We ran HSE06 ΔSCF on r²SCAN+rVV10 geometries on a Xe atom (no bond to the surface) of reacted XeF2 (split into Xe (with no bond to the surface) and 2 × F (on Mg)) on bare, unpassivated (100) MgO (coverage 0.71 per nm²) (remark: its lab check passed, but had no case like this; other products may be lower) and found that its Xe 3d5/2 binding energy (referenced to the vacuum level of the adsorbate-free surface, calibrated to one measured line) is 675.13 eV.
When a Xe atom (no bond to the surface) of reacted XeF2 (split into Xe (with no bond to the surface) and 2 × F (on Si)) on adsorbate-free (100) surface of Si0.5Ge0.5 with p(2×2)-ordered tilted dimers (coverage 0.82 per nm²) is calculated with r²SCAN ΔSCF on r²SCAN+rVV10 geometries (remark: its lab check passed, but had no case like this; one random arrangement of the alloy; other products may be lower), the Xe 3d5/2 binding energy (referenced to the vacuum level of the adsorbate-free surface, calibrated to one measured line) is 675.27 eV.